Calculations on a short-circuited capacitor of tetragonal P4mm PbTiO3(001) with TiN(001) electrodes (17 cation planes thick, ending in TiO2, rock-salt TiN strained to fit the film, abrupt single-domain model) with RPBE on r2SCAN+rVV10 geometries (remark: the same calculation in HSE06 missed its lab check; the electrode is strained by up to 8.1%; sensitive to the k-mesh; carriers spilled into the film in r2SCAN+rVV10, so barriers and fields reflect a pinned band edge, not the interface) yield a Schottky barrier for electrons ΦBn (P away from the contact) of -0.02 eV, an electron injection barrier at the electrode to which the polarization points of -0.44 eV, a p-type Schottky barrier with polarisation pointing away from the interface of 1.70 eV and a hole Schottky barrier height with polarization pointing toward the interface of 2.12 eV. With transition-state theory on optB88-vdW//r2SCAN+rVV10, we obtain for the reaction [C6H17N2Si]* + Ru(EtCp)(NC4H4) → EtCp* + [C6H17N2Si]Ru(NC4H4)* (Ru(EtCp)(NC4H4) = (ethylcyclopentadienyl)(pyrrolyl)ruthenium) at a full inhibitor layer of bis(dimethylamino)dimethylsilane (bound by SiMe2(NMe2)2 → SiC6H17N2* + ½ H2; 1.9 per nm²) on bare Ru(0001) surface (1.57 nm² cell, gas at 10 Pa) (remark: not checked against measurements; from a constrained structure, not a true saddle; with estimated vibrations) a lg(k/s⁻¹) for the reaction starting from the adsorbed state, 250 °C of -25.2. Calculations on AlCl3 adsorbed on model SiOCH: methylated a-SiO2, 2.8 Si-CH3 nm⁻², 1.4 OH nm⁻² (1.45 nm² cell, gas at 10 Pa) with transition-state theory on ωB97M-V//r2SCAN+rVV10 (remark: not checked against measurements; one patch of a glass that a learned potential made; the slab may have a lower form) yield a lg θeq for molecular adsorption at 250 °C, with no reactions considered of -0.2. Calculations on a vacancy–vacancy defect pair (V_O–V_Al) in θ-Al2O3 [C2/m, no. 12] (charge +1, spin 1, on the Al site with 4 O at a mean 1.77 Å and the O site with 3 Al at a mean 1.83 Å, about C1 symmetry, nucleus: O with 3 Al at 1.79 to 1.93 Å, 3.07 Å from the atom with the most spin) with r2SCAN on HSE06 geometries yield a ¹⁷O quadrupole coupling constant of -6.32 MHz and a spin-up minus spin-down electron count in the atom's Voronoi cell of 0.469 electrons. With LAK on r2SCAN geometries, we obtain for an O atom (bonded to 1 In, 1 Ga and 1 Zn; 3.29 Å from the defect) at interstitial H (charge +1; as a hydroxyl; nearest metals Ga at 2.6 Å, Zn at 2.7 Å, In at 2.7 Å, In at 3.0 Å and In at 3.0 Å) in amorphous InGaZnO4 cooled from the melt at 270 K/ps (remark: such values missed their lab check; a learned potential made the glass; includes a lasting rearrangement of the glass) an electric quadrupole coupling constant C_Q of the O-17 nucleus of 3.17 MHz. Calculations on Sb on Si's site in 4H-SiC [P63mc] (4H polytype, hexagonal (h) Si site, charge +1, no free-carrier scattering, 1e20 defects/cm³, averaged over directions) with PBEsol (partly with r2SCAN force constants) + T-matrix and Boltzmann transport (remark: the same calculation in r2SCAN missed its lab check on dopants that give free carriers; from a small supercell, whose images affect the defect strongly) yield a κ_lat at 300 K with the defects modeled as pure mass disorder of 159 W/(m·K). With optB88-vdW//rev-vdW-DF2, we obtain for the reaction Si(CH3)2(OC(CH3)(CHC(CH3)(O)))* → acac* + Si(CH3)2* on Mo(110) (acac: acetylacetonate) (remark: the same calculation in rev-vdW-DF2 missed its lab check) a forward activation barrier from the adsorbed reactant of 0.10 eV. With r2SCAN ΔSCF, we obtain for an oxygen–tellurium defect pair (O_i–Te_Si) in Si (charge 0, atom: O with 2 Si at 1.60 to 1.63 Å, part of the defect) (remark: such values missed their lab check; one k-point can split like atoms by about 0.3 eV) an initial-state contribution to the O 1s core-level shift relative to interstitial O in charge state 0 of 0.43 eV.